DFT results

elemental silicon, (Mn(i)–B(Si)) defect complex, charge +1, spin 5/2, about C3v symmetry, nucleus: B with 4 Si at 2.09 to 2.18 Å and 1 Mn at 2.21 Å, part of the defect, 2.21 Å from the atom with the most spin / r2SCAN on HSE06 geometries (remark: in a test radical the isotropic part was over 25% off the all-electron value) / a_iso(¹¹B): -3.93 MHz / ¹¹B anisotropic hyperfine constant b (A∥ = a + 2b): 0.67 MHz
scission of CH3CH* into CH3C* and H* on the (011) face of IrSi terminated by Si (axes b < a < c) / harmonic transition-state theory on r2SCAN+rVV10//rev-vdW-DF2 (remark: the same calculation in rev-vdW-DF2 missed its lab check on barriers) / log10 of the forward rate constant in s⁻¹ at 200 °C: 1.6 / log10 of the forward rate constant in s⁻¹ at 300 °C: 3.6 / log10 of the forward rate constant in s⁻¹ at 400 °C: 5.1 / log10 of the backward rate constant in site⁻¹ s⁻¹ at 300 °C and unit coverages: 7.2
gaseous InH2F⁺, doublet, rearranged, cation of: fluorodihydridoindium / ωB97X-D3(BJ) / Hirshfeld charge on In: 0.82 e / minimum Hirshfeld charge on a single H atom: 0.01 e / maximum Hirshfeld partial charge among the H atoms: 0.29 e / Hirshfeld charge on F: -0.13 e / spin population (Hirshfeld) of the indium atom: 0.64 / least positive Hirshfeld spin population of any hydrogen atom: 0.00
BiCl3 adsorbed on hydroxylated α-cristobalite SiO2(101) with 4.9 single Si–OH groups per nm², non-dissociative adsorption, θ = 0.61 nm⁻² / ωB97M-V//r2SCAN+rVV10 (remark: the same calculation in r2SCAN+rVV10 missed its lab check) / adsorption energy (negative if bound): -1.00 eV
gaseous H3PO3, name: phosphonic acid / CCSD(T)//ωB97X-D3(BJ) (remark: not checked against measurements) / ionization energy (adiabatic): 10.76 eV
lithium copper germanide LiCu2Ge (Fm-3m), r2SCAN-relaxed structure / PBEsol + Boltzmann transport with a constant mean free path (remark: not checked against measurements) / Δρ_⊥/ρ_0 (orbital, averaged over three axes, Bλ = 100 T·nm): 0.73 % / Δρ_⊥/ρ_0 (orbital, averaged over three axes, Bλ = 1000 T·nm): 21 % / longitudinal orbital magnetoresistance Δρ/ρ at Bℓ = 100 T nm, averaged over three axes: 0.57 % / longitudinal orbital magnetoresistance Δρ/ρ at Bℓ = 1000 T nm, averaged over three axes: 15 %
gaseous SnFCl, name: chlorofluorotin / ωB97M-V without VV10//ωB97X-D3(BJ) / dipole moment: 3.48 D
amorphous InGaZnO4 with a low mass density of 5.53 g cm⁻³, In atom (bonded to 4 O; 3.78 Å from the defect) at interstitial H (charge -1; as a hydroxyl; nearest metals Zn at 2.5 Å, Zn at 2.5 Å, Zn at 2.7 Å, Zn at 3.2 Å and Zn at 3.6 Å) / r²SCAN (remark: not checked against measurements; a learned potential made the glass; it may ionize in a larger cell; metals trap two of the electrons, and in HSE06 such forms are almost never as stable as charge +1; includes a lasting rearrangement of the glass; without the cell's charged background, about 0.2 eV higher per unit of positive charge; with the core hole its sign may differ) / initial-state In 1s core-level binding energy shift relative to the In average in the defect-free film: 0.14 eV / ΔE_B(In 1s, initial state) with respect to the same site in the defect-free cell: -0.06 eV
formation of CH3NCH* and H* from CH3NCH2* on the Mo/N-terminated β-Mo2N(001) slab / harmonic transition-state theory on r2SCAN+rVV10//rev-vdW-DF2 (remark: the same calculation in rev-vdW-DF2 missed its lab check on barriers) / log10 of the forward rate constant in s⁻¹ at 200 °C: 9.8 / log10 of the forward rate constant in s⁻¹ at 300 °C: 10.4 / log10 of the forward rate constant in s⁻¹ at 400 °C: 10.8 / log10 of the backward rate constant in site⁻¹ s⁻¹ at 300 °C and unit coverages: 8.7 / log₁₀ of the surface reaction probability per collision from the gas phase at 300 °C: 0.0
β-trisilicon tetranitride, V(N), charge +1, on the N site with 3 Si at 1.73 Å, atom: Si with 3 N at 1.72 Å, 1.7 Å from the defect / r²SCAN (remark: the vacancy's electrons may be shared out unevenly) / ground-state q_Bader(Si): 2.48 e / Si Bader charge variation ΔQ with respect to the perfect lattice: -0.60 e
HfO2/SiO2 on Si0.5Ge0.5(001) strained to Si, Ge atom (bonded to 2 Si at 2.37 to 2.38 Å and 2 Ge at 2.40 to 2.41 Å; 7.4 Å into the Si0.5Ge0.5 from the Si0.5Ge0.5/SiO2 interface at the channel's upper face) in a stack / PBEsol ΔSCF on HSE06 geometries (remark: atoms' shifts narrowly missed their lab check; one small model of the interface; the alloy is an ordered stand-in) / E_B − ⟨E_B⟩ for Ge 2p (average taken inside the Si0.5Ge0.5): -0.03 eV / ΔE_B(Ge 2p, initial state) relative to the Si0.5Ge0.5 interior mean: -0.02 eV / final-state part of the Ge 2p CLS (vs. Si0.5Ge0.5 interior mean): -0.01 eV
indium aluminum arsenide In3AlAs4 (P-43m), C(Al), ordered alloy / DD-RSH-CAM (remark: spin-orbit coupling matters here, and is left out; this method missed its lab check) / ε(+1/0) − E_v: 1.08 eV / E_c − ε(+1/0): 0.07 eV
N2/hydroxylated bixbyite Y2O3(111), bridging OH density 3.1 nm⁻², non-dissociative adsorption, θ = 0.52 nm⁻² / r2SCAN+rVV10 (remark: not checked against measurements) / adsorption energy (negative if bound): -0.27 eV
one Ca interstitial in FSG (SiOF) with 7% F, q = +1, E_F = E_g/2 above the VBM, average of the lowest-energy sites of all cells / DD-PBE0 on r2SCAN geometries (remark: not checked against measurements; the glass is a bond-switching model; charge or spin leaves the guest in some cells) / insertion energy relative to an isolated Ca atom: -2.80 eV
Ruddlesden-Popper phase Sr3Hf2O7, Cmc2_1, fully optimized at zero pressure, axes referred to the Ruddlesden-Popper aristotype, a ≤ b / LDA (remark: this method missed its lab check) / a-axis lattice constant: 4.045 Å / unit-cell edge length b: 4.045 Å / c-axis lattice constant: 20.567 Å / formula unit volume V_fu: 168.23 Å3
pristine Mo(110), Cl atom (bonded to 3 Mo of the surface; one of 2 alike) of reacted AlCl3 (split into AlCl (on Mo) and 2 × Cl (on Mo)), coverage 0.89 × 10¹⁴ cm⁻² / PBEsol ΔSCF on r2SCAN+rVV10 geometries (remark: its lab check passed, but had no case like this; other products may be lower) / Fermi-referenced Cl 2p3/2 XPS binding energy calibrated to a single measured peak: 199.51 eV
gas-phase dissociative electron attachment e⁻ + Cu(acac) → Cu⁻ + acac, acac: acetylacetonato / B2GP-PLYP-D3(BJ)//ωB97X-D3(BJ) (remark: not checked against measurements) / thermochemical threshold at 0 K: 2.46 eV
TiSi2 (Fddd), interstitial P, most stable site, P taken from PH3 with release of H2 / RPBE on rescaled r2SCAN geometries (remark: not checked against measurements; a lower, broken-up form of the interstitial isn't counted) / solution energy E_sol excluding zero-point energy: 2.43 eV / energy of solution corrected for zero-point vibrations using r2SCAN frequencies: 2.25 eV
the reaction Ta((CH3)3CNH)(NH)* + H* → Ta(NH)* + (CH3)3CNH2* on N-terminated ε-TaN(10-11) / rev-vdW-DF2 (remark: this method missed its lab check; the saddle is only one stage's, and another may be higher; DFT didn't follow the whole path) / reaction barrier referenced to the separately adsorbed reactants: 2.81 eV
amorphous HfO2 with 6.7 OH per nm², reaction MoO2Cl2 → MoO2Cl* + Cl* at a full inhibitor layer of butylphosphonic acid (bound by BuPO3H2 + OH* → PC4H10O3* + H2O; 3.3 per nm²), 1.19 nm² cell, gas at 10 Pa / transition-state theory on r2SCAN+rVV10 (remark: not checked against measurements; an unconfirmed saddle; one patch of a glass that a learned potential made; with estimated vibrations) / log₁₀ of the Arrhenius prefactor for the surface reaction starting from the adsorbed state, in s⁻¹, at 400 °C: 13.1 / log k (base 10, k in s⁻¹) for the surface reaction from the adsorbed state at 400 °C: 7.9
W on Hf's site in a stack of orthorhombic Hf0.5Zr0.5O2 between W(001) electrodes, 1.7 Å off the electrode's outermost plane at interface 1, site: 6 O, 7.5×10¹³ per cm² / HSE06 (remark: one site in one model; the defect moves or rebonds away from this site; includes another atom's leaving its site; another form of the defect shifts it differently; only its sign was checked against measurements) / Δφ_bn (positive if EWF rises): 0.32 eV
gaseous SnFBr2, name: dibromofluorotin / CCSD(T)//ωB97X-D3(BJ) (remark: not checked against measurements) / vertical ionization energy: 9.49 eV / ionization energy (adiabatic): 8.65 eV / vertical electron affinity: 3.40 eV / adiabatic electron affinity: 4.09 eV / vertical electron detachment energy of the anion: 4.50 eV
ZrAl3-type Pd3Tl, r2SCAN-relaxed structure / r2SCAN+SOC / ρλ along the a axis at constant λ: 36.4 ×10⁻¹⁶ Ω m² / ρ₀λ product along c (constant mean free path approximation): 42.2 ×10⁻¹⁶ Ω m² / ρ·λ (constant-MFP model, with ρ taken as 3/Tr σ): 38.1 ×10⁻¹⁶ Ω m²
H-elimination step cyclo[C(CH2CH3)CH2CH2CH2CH2CH]* → cyclo[C(CH2CH3)CH2CH2CH2CHCH]* + H* on an Ru(10-11) slab / rev-vdW-DF2 (remark: not checked against measurements) / reaction energy for separately adsorbed reactants and products: -0.71 eV
gaseous AlH2(OSiMe3), name: dihydrido(trimethylsiloxo)aluminium / r2SCAN-D4//ωB97X-D3(BJ) (remark: not checked against measurements) / vertical ionization energy: 9.30 eV / ionization energy (adiabatic): 8.85 eV / adiabatic electron affinity: 0.40 eV / vertical electron detachment energy of the anion: 1.31 eV
wurtzite AlN doped with 16.7% Gd on the cation sites, film orientation (0001), -2% biaxial strain, Al40Gd8N48 simulation cell, one quasi-random structure / PBEsol (remark: not checked against measurements) / longitudinal bulk acoustic wave velocity along the c axis, open circuit: 8.43 km s⁻¹
gas-phase reaction Al(CH3CH(CH2)CH3)2I → AlH(CH3CH(CH2)CH3)I + CH3C(CH2)CH3 / RPBE//PBE0-D3(BJ) (remark: the same calculation in ωB97M-V missed its lab check on main-group barriers) / single-step activation enthalpy at 298 K: 96.8 kJ/mol
Al(Me-AMD)(CH3)2 adsorbed on Al/Co-terminated CoAl(110), Me-amd: N,N'-dimethylacetamidinate / rev-vdW-DF2 (remark: this method missed its lab check on binding energies; a bond is so stretched that an adsorbate may be little more than its pieces) / Gibbs adsorption energy within the harmonic approximation at 200 °C and 10 Pa: -0.41 eV / Gibbs adsorption energy within the harmonic approximation at 300 °C and 10 Pa: -0.08 eV / Gibbs adsorption energy within the harmonic approximation at 400 °C and 10 Pa: 0.25 eV
amorphous In-Ga-Zn oxide (In:Ga:Zn = 3:1:2), In atom (neighbours O at 2.00, 2.08, 2.23, 2.24 and 2.25 Å; nearest metal Zn at 3.13 Å; 2.74 Å from the defect) at interstitial H (charge 0; as H on metal; nearest metals Zn at 1.7 Å, Zn at 1.9 Å, In at 2.7 Å, Ga at 3.1 Å and In at 3.3 Å) / r²SCAN (remark: a learned potential made the glass; the structure isn't a minimum in HSE06; this form is never the stable one in HSE06) / atomic s spin population ρ_s in the PAW sphere: -0.002 electrons / p component of the local spin magnetization in the PAW sphere: -0.002 electrons / d-orbital spin population in the atom's PAW sphere: 0.001 electrons
gaseous RhCl(NH2), name: amidochlororhodium / r2SCAN-D4//ωB97X-D3(BJ) (remark: not checked against measurements) / vertical electron detachment energy of the anion: 2.31 eV
interstitial H near the SiO2/Si0.75Ge0.25(110) interface, with Si0.75Ge0.25 strained to match Si, depth of 5.2 Å in amorphous SiO2 from interface 2, 1 O neighbor(s) in charge state +1, 1 Si neighbor(s) in charge state -1 / HSE06 (remark: one site in one model; one charge is only metastable; this method missed its lab check; includes rebonding) / configuration coordinate displacement ΔQ for the +1/0 transition: 6.1 amu^½ Å
aluminium (Fm-3m), interstitial B diffusion, exposed to B2H6 and H2 at 1 bar each, extrapolated from infinite dilution, ignoring compound formation / r2SCAN+rVV10 + harmonic transition-state theory on rescaled r2SCAN geometries and vibrations (remark: the same calculation in r2SCAN missed its lab check on diffusivities) / common logarithm of the permeability coefficient in atoms per metre per second at 100 °C: -4.4 / common logarithm of the permeability coefficient in atoms per metre per second at 400 °C: 10.2